{"formula": "hexagonal YPtAs", "sg": "P-6m2", "xc": "r2SCAN meta-GGA", "volume per atom [Å^3/atom]": 20}
{"formula": "cubic ordered Zn0.25Cd0.75Se", "sg": "P-43m", "xc": "r2SCAN meta-GGA", "volume per atom [Å^3/atom]": 27}
{"formula": "trigonal Cd3Zn3SeTe5", "sg": "P3m1", "case": "P = 2 GPa", "xc": "HSE06 hybrid DFT", "a [Å]": 4.362, "length of lattice vector c [Å]": 21.74, "crystallographic density D_x [g/cm^3]": 5.797, "average nearest-neighbour interatomic distance [Å]": 2.652, "shortest Se–neighbor distance in the first coordination shell [Å]": 2.451, "longest center-to-vertex distance in the Se coordination polyhedron [Å]": 2.598}
{"formula": "trigonal BaSrGa4O8", "sg": "P-31m", "xc": "r²SCAN+D4", "Γ-point frequency of the computational cell's topmost phonon branch [cm⁻¹]": 860.0}